DFT results

Formula  Space group  Case  Theory  Result
Y2CTe  P63/mmc  -  TASK  calculated band gap 0.00 eV
β-CdP2  P43212  interstitial Ag  DFT (r2SCAN)  volume that one added Ag atom takes up 11.8 Å³; change of the cell's net moment with one Ag atom added 0.00 μB
Ba3Al2P4  Pnma, #62  -  DFT (r2SCAN)  hole mass in the heaviest direction 1.99 mₑ; holes' distance to the next band at their edge 0.13 eV; holes' least distance to the next band, among the states near their edge 0.00 eV; distance from the holes' edge to the other spin's 0.00 eV
Y2ZrN3  C2/m  -  DFT (r2SCAN)  shear modulus 147 GPa; Young's modulus 354 GPa
zinc telluride (ZnTe)  -  -  DFT (r2SCAN)  net moment 0.00 μB per atom
Mn3Ru  Cmcm, #63  (0 4 1) surface  DFT (r2SCAN)  surface energy 2.03 J/m²
CuAlGeS4  I-4  -  hybrid DFT (HSE06)  calculated band gap 2.94 eV
CoCuSb2  P-3m1, #164  (10-10) surface  BEEF-vdW, on RPBE's structures  adsorption energy of H by BEEF-vdW -0.14 eV; adsorption energy of O by BEEF-vdW 1.02 eV; adsorption energy of H less that of O by BEEF-vdW -1.16 eV